Computed values

Task: estimate the HSE result for Mo1 Pd1 Pt1 [Cmmm] (m/n superlattice, m = 1, n = 1).
Answer: θD from elastic constants 375.2 K